{"compound": "Pd4BiAs3", "space_group": "Imm2, #44", "system": "(010)-oriented surface, film 12.0 angstroms in thickness", "method": "DFT-r2SCAN", "surface energy γ [J/m2]": 1.01}
{"compound": "PtSbSe", "space_group": "P2_13, #198", "system": "(001)-oriented surface, film 9.5 angstroms in thickness", "method": "DFT-HSE06", "remark": "doubtful: it includes the strain energy of another functional's geometry", "surface energy γ [J/m2]": 0.34}
{"compound": "Ti4CO5", "space_group": "C2/m, #12", "system": "(100)-oriented surface, film 18.3 angstroms in thickness", "method": "DFT-r2SCAN", "surface energy γ [J/m2]": 0.81}
{"compound": "Ir3Sn4", "space_group": "R-3m", "system": "(10-11) surface, 3.6 Å film", "method": "PET-OMAD-S (machine-learned potential)", "surface energy γ [J/m2]": 1.03}
{"compound": "CoAgCu4", "space_group": "P4mm", "system": "(110) surface, 5.5 Å film", "method": "EAM (force field)", "surface energy γ [J/m2]": 1.43}
{"compound": "AgBiF4", "space_group": "I4_1md, #109", "system": "(100)-oriented surface, film 11.5 angstroms in thickness", "method": "DFT-PBEsol", "surface energy γ [J/m2]": 0.24}
{"compound": "MgMo2Si2", "space_group": "P4/mbm, #127", "system": "(100)-oriented surface, film 9.9 angstroms in thickness", "method": "HSEsol", "remark": "doubtful: it includes the strain energy of another functional's geometry", "surface energy γ [J/m2]": 2.99}
{"compound": "V6Ga2C", "space_group": "I4/mmm, #139", "system": "(101)-oriented surface, film 4.4 angstroms in thickness", "method": "DFT-r2SCAN", "surface energy γ [J/m2]": 2.29}
{"compound": "RhPt3In", "space_group": "Cmcm, #63", "system": "(001)-oriented surface, film 3.9 angstroms in thickness", "method": "HSE12", "remark": "doubtful: it includes the strain energy of another functional's geometry", "surface energy γ [J/m2]": 1.93}
{"compound": "VCrFeSi", "space_group": "F-43m, #216", "system": "(110)-oriented surface, film 4.0 angstroms in thickness", "method": "DFT-PBEsol", "remark": "doubtful", "surface energy γ [J/m2]": 2.62}
{"compound": "YbGa", "space_group": "Pm-3m", "system": "(110) surface, 7.5 Å film", "method": "PET-OMat-S (machine-learned potential)", "surface energy γ [J/m2]": 1.02}
{"compound": "LaZn4", "space_group": "Cmcm, #63", "system": "(110)-oriented surface, film 10.6 angstroms in thickness", "method": "HISS", "remark": "doubtful: it includes the strain energy of another functional's geometry", "surface energy γ [J/m2]": 1.06}
{"compound": "ZnIn4P4S", "space_group": "R3m, #160", "system": "(11-20)-oriented surface, film 6.2 angstroms in thickness", "method": "PET-OMAD-S (machine-learned potential)", "surface energy γ [J/m2]": 0.67}
{"compound": "Zr6CO2", "space_group": "P-31m, #162", "system": "(10-10)-oriented surface, film 19.5 angstroms in thickness", "method": "DFT-PBEsol", "surface energy γ [J/m2]": 1.74}
{"compound": "CeAgCd2", "space_group": "Fm-3m", "system": "(110) surface, 5.0 Å film", "method": "r²SCAN+SOC", "remark": "doubtful: it includes the strain energy of another functional's geometry", "surface energy γ [J/m2]": 0.73}
{"compound": "NbFeNiGa", "space_group": "I-4m2", "system": "(100) surface, 3.8 Å film", "method": "PET-OMat-S (machine-learned potential)", "surface energy γ [J/m2]": 1.90}
{"compound": "Rb4OBr2", "space_group": "I4/mmm, #139", "system": "(100)-oriented surface, film 5.4 angstroms in thickness", "method": "DFT-HSE06", "surface energy γ [J/m2]": 0.13}
{"compound": "CaZn2Sn2", "space_group": "I4/mmm, #139", "system": "(100)-oriented surface, film 9.0 angstroms in thickness", "method": "DFT-PBEsol", "surface energy γ [J/m2]": 0.58}
{"compound": "ZrHgS2", "space_group": "C2/c", "system": "(100) surface, 6.2 Å film", "method": "BLYP", "remark": "doubtful: it includes the strain energy of another functional's geometry", "surface energy γ [J/m2]": 0.25}
{"compound": "TaNb3As2P2", "space_group": "Cm, #8", "system": "(010)-oriented surface, film 8.4 angstroms in thickness", "method": "DFT-PBEsol", "surface energy γ [J/m2]": 2.76}
{"compound": "Al2WO6", "space_group": "P-31m, #162", "system": "(11-20)-oriented surface, film 7.2 angstroms in thickness", "method": "DFT (LDA)", "remark": "doubtful: it includes the strain energy of another functional's geometry", "surface energy γ [J/m2]": 1.86}
{"compound": "FeCoPt", "space_group": "P-6m2, #187", "system": "(11-20)-oriented surface, film 10.2 angstroms in thickness", "method": "AM05", "remark": "doubtful: it includes the strain energy of another functional's geometry", "surface energy γ [J/m2]": 2.41}
{"compound": "RbMgCrF6", "space_group": "P312, #149", "system": "(11-20)-oriented surface, film 10.5 angstroms in thickness", "method": "SevenNet-0 (machine-learned potential)", "surface energy γ [J/m2]": 0.57}
{"compound": "palladium (Pd)", "space_group": "R-3m, #166", "system": "(0001)-oriented surface, film 20.4 angstroms in thickness", "method": "EAM (force field)", "surface energy γ [J/m2]": 1.21, "measured": "Pd (fcc, Fm-3m): mean surface energy = 2.1 J/m²"}